Computed values

SnSiS₄ (I4̄) by PBEsol (remark: doubtful: it includes the strain energy of another functional's geometry) -> E_mix (ref. SnS₂ and SiS₂, both I4̄2d) -18.39 meV/atom